Simulation summary

crystal	symmetry	system	theory	remark	result	experimental value
Ni8Ge	I4/mmm	-	MS1	-	density of states within about 0.2 eV of the Fermi level 0.805 states/eV per atom; spin polarisation near the Fermi level -51.01 %; largest spin moment on one atom 0.613 μB	-
SnAg2SiTe4	P1, no. 1	uniaxial strain ε = +3% along [010]	PBEsol	-	longest distance from Te to its first shell of neighbours 3.251 Å; mean transverse strain -1.053 %	-
C6NH6Br3	P21/m, no. 11	under biaxial strain of -3% in the (001) plane, other dimensions fixed	HSE06@PBE	-	calculated smallest direct gap 4.407 eV	-
Al2In2BP5	Cm, no. 8	-2.4% (010) biaxial strain	PBEsol	-	calculated band gap 0.5 eV	-
Ir4Nb3HfCa2	C222, no. 21	-	MACE-MPA-0 (machine-learned potential)	-	formation energy -0.5 eV/atom	-
Cu3PtY2La2	Pmm2, no. 25	ordered, space group Pmm2, 75% unlike pairs	HSE06	-	density of states within about 0.4 eV of the Fermi level 0.686 states/eV per atom	-
Ti3GaC	Pm-3m	-	HSEsol+SOC	without LO-TO splitting	highest zone-center phonon 748 cm-1	-
Al2CuNi3Hf2	P3m1, no. 156	3 GPa	r2SCAN	-	change in volume -1.778 %	-
CeIr3B	Pm-3m	-0.8% biaxial strain in the (001) plane	MACE-MPA-0 (machine-learned potential)	-	energy relative to the unstrained cell 2.227 meV/atom; mean in-plane stress, positive in tension -2.929 GPa	-
Cu2Ni5Cr	I4/mmm, no. 139	-	HSE06	doubtful: it relaxed to a cell whose proportions differ from the given one's by over 8%	volume 12 Å³/atom	-
Rh3Nb2	Immm, no. 71	-	PBEsol	-	density of states within about 0.2 eV of the Fermi level 0.899 states/eV per atom	-
Co3Ni3Sn2	R3m	-	PET-OMat-S (machine-learned potential)	-	formation energy 0.0 eV/atom	-
CuAg7	Cmmm, no. 65	-	EAM (force field)	-	lowest optical phonon at the zone centre (negative if imaginary) 69.35 cm⁻¹	-
GaAl2Rh3Zr3	Amm2, no. 38	-	PBEsol	-	volume 17 Å³/atom	-
PbSnS2	Amm2	+1% biaxial strain in the (001) plane	HISS	-	calculated band gap 1.4 eV	unstrained PbSnS2 (Pnma): optical gap 1.05 eV
RuSe4	C2/m	+3% biaxial strain in the (001) plane	r2SCAN+rVV10	-	density of states within about 0.2 eV of the Fermi level 0.258 states/eV per atom; energy relative to the unstrained cell 17.28 meV/atom; mean in-plane stress, positive in tension 4.285 GPa	-